Simulation summary

1. HgZn$_4$STe$_4$ (Imm2): Stillinger-Weber (force field) bulk modulus K 58 GPa